Computed values

Within ωB97M-V with measured sublimation enthalpies and rev-vdW-DF2's formation energy of the solid, the reaction NbH3Cp2(g) + 4/3 Si3H8(g) → NbSi2(s) + 2 cyclo[CH(SiH3)CHCHCHCH](g) + 23/6 H2(g) (remark: this method missed its lab check) is found to have a Δ_rH(298 K) of -1.66 eV. Within RPBE, tetragonal moly disilicide (MoSi2) (space group I4/mmm) (C11b-type structure, fully relaxed shear deformation in the (013)[100] system) (remark: not checked against measurements) is found to have a critical engineering shear strain at the stress peak of 19.7 %. the gas-phase dissociative ionization e⁻ + SiMe2F2 → SiMeF2⁺ + CH3 + 2 e⁻ was studied in ωB97M-V//ωB97X-D3(BJ) (remark: not checked against measurements), where its minimum energy thermochemically required for the reaction at 0 K equals 11.78 eV. the dissociative attachment process e + POCl → Cl⁻ + PO in the gas phase was studied in r2SCAN-D4//ωB97X-D3(BJ) (remark: not checked against measurements), where its minimum energy thermochemically required for the reaction at 0 K equals 0.27 eV. CH3NH2 adsorbed on the Co/Si termination of CoSi(100) was studied in RPBE//rev-vdW-DF2 (remark: the same calculation in rev-vdW-DF2 missed its lab check on binding energies), where its free energy of adsorption with harmonic vibrational contributions at 200 °C and 10 Pa equals 0.46 eV, its free energy of adsorption with harmonic vibrational contributions at 300 °C and 10 Pa equals 0.71 eV and its free energy of adsorption with harmonic vibrational contributions at 400 °C and 10 Pa equals 0.95 eV. Within rev-vdW-DF2, SiClCH3* dissociation to SiCH3* + Cl* at the (0001) surface of cobalt is found to have a TS Si···Cl distance (bond cleavage) of 2.45 Å, an absolute value of the transition-state imaginary frequency, frozen slab of 74 1/cm, a transition-state net Bader charge of the adsorbate of 0.07 e and a ZPVE correction to the forward barrier height of -0.01 eV. Within transition-state theory on HSE06-D3(BJ)//r2SCAN+rVV10, GeH4 adsorbed on clean Ge(100)-p(2×2) with buckled dimers (lateral cell area 1.28 nm², under 10 Pa of gas) (remark: not checked against measurements) is found to have a base-10 logarithm of the equilibrium fractional coverage of the intact adsorbate at 250 °C, without reactions of -6.1. Within HSE06 on r2SCAN+rVV10 geometries, layered hexagonal (held flat) AlN with Ga on 50% of the cation sites (stress-free, one quasi-random Al24Ga24N48 cell) (remark: this method missed its lab check) is found to have a computed band gap (counting any defect levels) of 3.60 eV. gaseous C2H2⁺ (doublet, cation of: acetylene) was studied in ωB97X-D3(BJ), where its C–H bond length equals 1.082 Å and its d(C–C) equals 1.243 Å. An O atom (neighbours Ga at 1.85 Å (which has 4 O), Ga at 1.90 Å (5 O), In at 2.09 Å (3 O); 3.79 Å from the defect) at an O vacancy holding one H (charge -1; as H on metal; the missing O was bonded to 2 In and 2 Zn; nearest metals In at 1.5 Å, In at 2.1 Å, Zn at 2.5 Å, Zn at 2.6 Å and Ga at 3.9 Å) in amorphous InGaZnO4 of low density (5.24 g/cm³) was studied in HSE06 on r2SCAN geometries (remark: such values missed their lab check; a learned potential made the glass; metals trap two of the electrons, and in HSE06 such forms are almost never as stable as charge +1), where its ¹⁷O C_Q equals 4.24 MHz and its EFG tensor asymmetry equals 0.38. the gas-phase ion-pair formation e⁻ + GeCl(OMe) → Ge(OMe)⁺ + Cl⁻ + e⁻ was studied in CCSD(T)//ωB97X-D3(BJ) (remark: not checked against measurements), where its minimum energy thermochemically required for the reaction at 0 K equals 7.21 eV. BaTiO3 perovskite (pseudomorphic (111) layer on SrRuO3, R3m symmetry) was studied in DFT-LDA (remark: not checked against measurements), where its computed band gap equals 1.92 eV.